First-principles data

## C4H5NO3 in P212121, no. 19, 4 GPa
r2SCAN+D3(BJ) results
remark: doubtful
average electron effective mass: 4.62 m_0